First-principles data

When the gas-phase dissociative ionization e⁻ + TaMe4 → TaMe3 + CH3⁺ + 2 e⁻ is calculated with r2SCAN-D4//ωB97X-D3(BJ) (remark: not checked against measurements; a structure keeps a stray imaginary mode; a ground state's spin is unsure), the thermochemical threshold energy at 0 K is 13.06 eV.

When the gas-phase dissociative ionization e⁻ + IrCp(thf) → Ir(thf)⁺ (rearranged) + Cp + 2 e⁻ (thf: tetrahydrofuran) is calculated with PBE0-D3(BJ)//ωB97X-D3(BJ) (remark: not checked against measurements; a ground state's spin is unsure), the thermochemical threshold energy at 0 K is 8.64 eV.

When the gas-phase dissociative electron attachment e⁻ + Hf(NMe2)(OH)3 → Hf(NMe2)(OH)2 + OH⁻ is calculated with PBE0-D3(BJ)//ωB97X-D3(BJ) (remark: not checked against measurements), the thermochemical threshold energy at 0 K is 3.87 eV.

We ran PBE0-D3(BJ)//ωB97X-D3(BJ) on the gas-phase dissociative electron attachment e⁻ + Zr(OtBu)2 → Zr(OtBu)⁻ + OtBu (remark: not checked against measurements) and found that its thermochemical threshold energy at 0 K is 4.51 eV.

We ran B2GP-PLYP-D3(BJ)//ωB97X-D3(BJ) on electron-impact ion-pair formation from gas-phase C$_2$F$_5$COF giving CF$_3$CF$_2$CO⁺ and F⁻ (parent molecule: pentafluoropropionyl fluoride) (remark: not checked against measurements) and found that its thermochemical threshold energy at 0 K is 10.14 eV.

When the gas-phase dissociative ionization e⁻ + RhCp(C2H4)(CO) → RhCp(CO) + C2H4⁺ + 2 e⁻ is calculated with r2SCAN-D4//ωB97X-D3(BJ) (remark: not checked against measurements; a ground state's spin is unsure), the thermochemical threshold energy at 0 K is 12.35 eV.

When the gas-phase ion-pair formation e⁻ + Zn(SMe) → Zn⁺ + SMe⁻ + e⁻ is calculated with CCSD(T)//ωB97X-D3(BJ) (remark: not checked against measurements), the thermochemical threshold energy at 0 K is 8.53 eV.

When the CO⁺ + Ru(C$_2$H$_4$)(CO) + 2e⁻ fragmentation channel of gas-phase Ru(C$_2$H$_4$)(CO)$_2$ under electron impact is calculated with CCSD(T)//ωB97X-D3(BJ) (remark: not checked against measurements; a ground state's spin is unsure), the thermochemical threshold energy at 0 K is 15.79 eV.

When the gas-phase dissociative ionization e⁻ + TiCl(OEt) → Ti(OEt) + Cl⁺ + 2 e⁻ is calculated with B2GP-PLYP-D3(BJ)//ωB97X-D3(BJ) (remark: not checked against measurements; a ground state's spin is unsure), the thermochemical threshold energy at 0 K is 18.28 eV.

When the gas-phase dissociative ionization e⁻ + SeCl(OiPr) → SeCl + OiPr⁺ (rearranged) + 2 e⁻ is calculated with B2GP-PLYP-D3(BJ)//ωB97X-D3(BJ) (remark: not checked against measurements), the thermochemical threshold energy at 0 K is 8.03 eV.

When dissociative electron capture by gaseous SiCl$_3$(SH) to give SiCl$_2$(SH) + Cl⁻ is calculated with PBE0-D3(BJ)//ωB97X-D3(BJ) (remark: not checked against measurements), the thermochemical threshold energy at 0 K is 0.99 eV.

We ran r2SCAN-D4//ωB97X-D3(BJ) on the formation of the CO⁺/RuF(CO)$_3$⁻ ion pair in electron collisions with free RuF(CO)$_4$ molecules (remark: not checked against measurements) and found that its thermochemical threshold energy at 0 K is 12.19 eV.

When the gas-phase dissociative electron attachment e⁻ + AlMe2(GeH3) → AlMe(GeH3) + CH3⁻ is calculated with ωB97M-V//ωB97X-D3(BJ) (remark: not checked against measurements), the thermochemical threshold energy at 0 K is 3.49 eV.

We ran r2SCAN-D4//ωB97X-D3(BJ) on the gas-phase dissociative ionization e⁻ + InMe2 → InMe⁺ + CH3 + 2 e⁻ (remark: not checked against measurements) and found that its thermochemical threshold energy at 0 K is 8.32 eV.

When the gas-phase dissociative electron attachment e⁻ + GeH3(SiMe3) → GeH3⁻ + SiMe3 is calculated with ωB97M-V//ωB97X-D3(BJ) (remark: not checked against measurements), the thermochemical threshold energy at 0 K is 1.64 eV.

We ran CCSD(T)//ωB97X-D3(BJ) on the NH$_2$⁺ + InF + 2e⁻ fragmentation channel of gas-phase InF(NH$_2$) under electron impact (remark: not checked against measurements) and found that its thermochemical threshold energy at 0 K is 11.90 eV.

When the gas-phase dissociative ionization e⁻ + CF2I2 → CF2I⁺ + I + 2 e⁻ is calculated with ωB97M-V//ωB97X-D3(BJ), the thermochemical threshold energy at 0 K is 9.99 eV.

We ran CCSD(T)//ωB97X-D3(BJ) on the gas-phase dissociative electron attachment e⁻ + SnBrI2 → SnBrI⁻ + I (remark: not checked against measurements) and found that its thermochemical threshold energy at 0 K is -0.95 eV.

We ran B2GP-PLYP-D3(BJ)//ωB97X-D3(BJ) on the dissociative (e,2e) reaction of gas-phase TeH(NCO) leading to neutral Te(NCO) and the H⁺ ion (remark: not checked against measurements) and found that its thermochemical threshold energy at 0 K is 16.06 eV.

We ran CCSD(T)//ωB97X-D3(BJ) on the gas-phase ion-pair formation e⁻ + GeMeBr2 → GeMeBr⁺ + Br⁻ + e⁻ (remark: not checked against measurements) and found that its thermochemical threshold energy at 0 K is 7.45 eV.

We ran ωB97M-V//ωB97X-D3(BJ) on the O-loss channel forming VOBr⁻ in DEA to gaseous VO$_2$Br (remark: not checked against measurements; unsure, as CCSD(T) disagrees) and found that its thermochemical threshold energy at 0 K is 3.16 eV.

When the gas-phase DI channel e⁻ + HCOF → 2e⁻ + HCO⁺ + F is calculated with B2GP-PLYP-D3(BJ)//ωB97X-D3(BJ) (remark: not checked against measurements), the thermochemical threshold energy at 0 K is 13.24 eV.

When the gas-phase dissociative electron attachment e⁻ + AlMe2(hfac) → AlMe(hfac)⁻ + CH3 (hfac: hexafluoroacetylacetonato) is calculated with r2SCAN-D4//ωB97X-D3(BJ) (remark: not checked against measurements; a ground state's spin is unsure), the thermochemical threshold energy at 0 K is 1.03 eV.

When the gas-phase dissociative ionization e⁻ + Ag(dmae) → Ag + dmae⁺ (rearranged) + 2 e⁻ (dmae: 2-dimethylaminoethoxo) is calculated with r2SCAN-D4//ωB97X-D3(BJ) (remark: not checked against measurements), the thermochemical threshold energy at 0 K is 7.13 eV.

We ran PBE0-D3(BJ)//ωB97X-D3(BJ) on the gas-phase dissociative ionization e⁻ + LaCl2(NCO) → LaCl2 + NCO⁺ + 2 e⁻ (remark: not checked against measurements) and found that its thermochemical threshold energy at 0 K is 16.88 eV.

We ran B2GP-PLYP-D3(BJ)//ωB97X-D3(BJ) on the formation of the CO⁺/Mo(C$_2$H$_4$)(CO)$_3$⁻ ion pair in electron collisions with free Mo(C$_2$H$_4$)(CO)$_4$ molecules (remark: not checked against measurements) and found that its thermochemical threshold energy at 0 K is 14.12 eV.

When the gas-phase dissociative electron attachment e⁻ + SiMe(OSiH3) → SiMe + SiH3O⁻ is calculated with PBE0-D3(BJ)//ωB97X-D3(BJ) (remark: not checked against measurements), the thermochemical threshold energy at 0 K is 2.11 eV.

When the gas-phase ion-pair formation e⁻ + GeH3(NHMe) → GeH2(NHMe)⁺ + H⁻ + e⁻ is calculated with B2GP-PLYP-D3(BJ)//ωB97X-D3(BJ) (remark: not checked against measurements), the thermochemical threshold energy at 0 K is 9.35 eV.

When e + Mo(CO)(PH$_3$) → PH$_3$ + Mo(CO)+ + 2e (dissociative ionization, gas phase) is calculated with PBE0-D3(BJ)//ωB97X-D3(BJ) (remark: not checked against measurements; a ground state's spin is unsure; the neutral has a lower form), the thermochemical threshold energy at 0 K is 7.61 eV.

When the dissociative (e,2e) reaction of gas-phase SiCl$_3$Br leading to neutral SiCl$_2$Br and the Cl⁺ ion is calculated with B2GP-PLYP-D3(BJ)//ωB97X-D3(BJ) (remark: not checked against measurements), the thermochemical threshold energy at 0 K is 17.42 eV.

When the gas-phase dissociative electron attachment e⁻ + ZnMe(OSiH3) → Zn(OSiH3) + CH3⁻ is calculated with r2SCAN-D4//ωB97X-D3(BJ) (remark: not checked against measurements), the thermochemical threshold energy at 0 K is 3.21 eV.

We ran B2GP-PLYP-D3(BJ)//ωB97X-D3(BJ) on the gas-phase ion-pair formation e⁻ + ZrCl(NH2) → ZrCl⁺ + NH2⁻ + e⁻ (remark: not checked against measurements; a ground state's spin is unsure) and found that its thermochemical threshold energy at 0 K is 10.35 eV.